First-principles data

compound & symmetry & system & method & result \\
\hline
MgCdSn2O6 & R3 & - & GGA-PBE & hole eff. mass (directional harmonic avg.) 2.339 mₑ; G$_{H}$ 56.50 GPa; VRH Young's modulus 148.3 GPa; stiffness matrix element C11 256.0 GPa; stiffness matrix element C12 119.5 GPa \\
AuCuSn8 & C222 & -2% uniaxial strain along [100] & MACE-MPA-0 (machine-learned potential) & atomic volume 25.3 Å3/atom \\
tetragonal Ge & I4/mmm, No. 139 & started as Immm & GGA-PBEsol & density of states within about 0.4 eV of the Fermi energy 0.454 states/eV per atom; ΔE vs. the cubic diamond phase 255.4 meV per atom \\
orthorhombic Co$_{3}$Au$_{3}$Sn$_{2}$ & Amm2, No. 38 & -2% uniaxial strain along [100] & MACE-MPA-0 (machine-learned potential) & elastic strain energy 0.863 meV per atom; stress along the uniaxial loading direction (positive for tension) -0.893 GPa \\
rhombohedral PbSn & R$\bar{3}$m, No. 166 & - & GGA-PBEsol & density ρ 9.550 g cm⁻³; mean distance to the closest neighbouring atom 3.408 Å; unit-cell edge length a 3.408 Å; unit cell dimension c 16.91 Å; minimum distance from Pb to any other atom 3.408 Å \\
B20 CoSi & P213 & +3% biaxial strain in the (001) plane & GFN1-xTB (tight binding) & atomic volume 11.9 Å3/atom \\
cubic SnS$_{2}$ & Fd$\bar{3}$m, No. 227 & - & LDA & minimum optical phonon frequency ω$_{min}$ at the Γ point (imaginary modes negative) 55.56 cm^-1 \\
tetragonal Hf$_{2}$ZrGeO$_{8}$ & P$\bar{4}$2m, No. 111 & - & GGA-PBE & density ρ 8.247 g cm⁻³; mean distance to the closest neighbouring atom 1.971 Å; unit-cell edge length a 5.071 Å; unit cell dimension c 5.081 Å; mean distance d$_{avg}$ of the 4 nearest atoms from the Ge site 1.806 Å \\